First-principles data

GGA-PBE gives Al2InP3 (space group P3m1) (remark: without LO-TO splitting) a highest Γ-point phonon frequency of 428 cm-1.

GGA-PBEsol gives Ti4MoC2N3 (space group R3m) a cell volume per atom of 10 A^3/atom.